Simulation summary

Calculations on a defect pair of an indium vacancy and magnesium replacing indium in c-In₂O₃ (on In bonded to 6 O at 2.18 Å on average and In bonded to 6 O at 2.19 Å on average, magnetization 4 μB per cell at charge +2 and 3 μB per cell at charge +1) with HISS (remark: the same atoms are lower as another defect; such values missed their lab check) yield a vertical transition energy for radiative electron capture, initial charge state +2 of 1.33 eV. Calculations on a defect pair of hydrogen at an interstitial site and tin replacing hafnium in monoclinic HfO₂ (P2₁/c, monoclinic) (spin magnetic moments of 1 and 0 μB in charge states 0 and -1, respectively, metastable in charge state -1) with HSE06 hybrid DFT (remark: one charge is never the lowest (negative U); the host also self-traps holes; such energies were too low in their lab check) yield a vertical PL energy, valence band hole captured by the defect at q = -1 of 2.84 eV and a vertical excitation energy from the VBM to the defect level, initial charge state 0 of 5.18 eV. With DD-r²SCAN, we obtain for arsenic replacing oxygen in monoclinic ZrO₂ (on O bonded to 3 Zr at 2.09 Å on average, magnetization 0 μB per cell at charge +5 and 1 μB per cell at charge +4, not the lowest-energy form at charge +4) (remark: it has rearranged away from the named sites; one charge is never the lowest (negative U); such values missed their lab check) a vertical transition energy for radiative electron capture, initial charge state +5 of 1.64 eV and a vertical defect-to-conduction-band transition energy, initial charge +4 of 3.74 eV. With HSE06 hybrid DFT, we obtain for tungsten replacing aluminum in alpha-Al₂O₃ (N↑ − N↓ equivalent to 2 μB at q = +1 and 3 μB at q = 0) (remark: a lower state was found; such energies were too low in their lab check) a vertical transition energy for radiative electron capture, initial charge state +1 of 2.71 eV, a vertical defect-to-conduction-band transition energy, initial charge 0 of 4.92 eV, a vertical PL energy, valence band hole captured by the defect at q = 0 of 3.19 eV and a vertical excitation energy from the VBM to the defect level, initial charge state +1 of 5.41 eV. Calculations on Ti on Hf's site in HfZrO4 (Pc) (net spin 1 μB at charge +1 and 0 μB at charge 0) with HISS (remark: the same atoms are lower as another defect; such values missed their lab check) yield a vertical transition energy for radiative electron capture, initial charge state +1 of 4.00 eV. With HSE06 hybrid DFT, we obtain for a defect pair of a silicon vacancy and phosphorus replacing silicon in low quartz (SiO₂) (spin magnetic moments of 1 and 0 μB in charge states -2 and -3, respectively, metastable in charge state -2) (remark: one charge is never the lowest (negative U); an unsure charge correction; such energies were too low in their lab check) a vertical transition energy for radiative electron capture, initial charge state -2 of 1.74 eV, a vertical defect-to-conduction-band transition energy, initial charge -3 of 4.30 eV, a vertical PL energy, valence band hole captured by the defect at q = -3 of 3.52 eV and a vertical excitation energy from the VBM to the defect level, initial charge state -2 of 6.08 eV. Calculations on N on O's site in anatase TiO2 (I41/amd) (net spin 1 μB at charge +2 and 0 μB at charge +1, in a metastable form at charge +2) with DD-r²SCAN (remark: one charge is never the lowest (negative U); the host also self-traps holes; such values missed their lab check) yield a vertical PL energy, valence band hole captured by the defect at q = +1 of 1.25 eV and a vertical excitation energy from the VBM to the defect level, initial charge state +2 of 3.86 eV. Calculations on antimony replacing gallium in zinc-blende GaAs (F4̄3m, cubic) (N↑ − N↓ equivalent to 0 μB at q = +2 and 1 μB at q = +1) with r2SCAN meta-GGA (remark: such energies were too low in their lab check) yield a vertical transition energy for radiative electron capture, initial charge state +2 of 0.30 eV, a vertical defect-to-conduction-band transition energy, initial charge +1 of 0.63 eV, a vertical PL energy, valence band hole captured by the defect at q = +1 of 0.33 eV and a vertical excitation energy from the VBM to the defect level, initial charge state +2 of 0.66 eV. Calculations on Ir on Ti's site in tetragonal SrTiO3 (I4/mcm) (net spin 3 μB at charge +2 and 2 μB at charge +1) with DD-r²SCAN (remark: depends on the cell's size; may include a distortion of the host itself; such values missed their lab check) yield a vertical transition energy for radiative electron capture, initial charge state +2 of 1.37 eV, a vertical defect-to-conduction-band transition energy, initial charge +1 of 3.13 eV, a vertical PL energy, valence band hole captured by the defect at q = +1 of 0.62 eV and a vertical excitation energy from the VBM to the defect level, initial charge state +2 of 2.38 eV. Calculations on a defect pair of hydrogen at an interstitial site and a gallium vacancy in monoclinic Ga₂O₃ (on Ga bonded to 4 O at 1.84 Å on average, magnetization 2 μB per cell at charge 0 and 1 μB per cell at charge -1, not the lowest-energy form at charge 0) with r2SCAN meta-GGA (remark: one charge is never the lowest (negative U); the spin is unsure; such energies were too low in their lab check) yield a vertical transition energy for radiative electron capture, initial charge state 0 of 1.62 eV. Calculations on Al on N's site in wurtzite AlN (P63mc) (net spin 1 μB at charge +3 and 0 μB at charge +2, in a metastable form at charge +2) with HSE06 hybrid DFT (remark: one charge is never the lowest (negative U); such energies were too low in their lab check) yield a vertical transition energy for radiative electron capture, initial charge state +3 of 2.26 eV, a vertical defect-to-conduction-band transition energy, initial charge +2 of 3.93 eV, a vertical PL energy, valence band hole captured by the defect at q = +2 of 1.66 eV and a vertical excitation energy from the VBM to the defect level, initial charge state +3 of 3.34 eV. With HSE06 hybrid DFT, we obtain for a defect pair of fluorine at an interstitial site and phosphorus replacing nitrogen in wurtzite GaN (spin magnetic moments of 1 and 0 μB in charge states +2 and +1, respectively, metastable in charge state +1) (remark: it has rearranged away from the named sites; one charge is never the lowest (negative U); such energies were too low in their lab check) a vertical transition energy for radiative electron capture, initial charge state +2 of 0.96 eV, a vertical defect-to-conduction-band transition energy, initial charge +1 of 2.39 eV, a vertical PL energy, valence band hole captured by the defect at q = +1 of 0.82 eV and a vertical excitation energy from the VBM to the defect level, initial charge state +2 of 2.25 eV.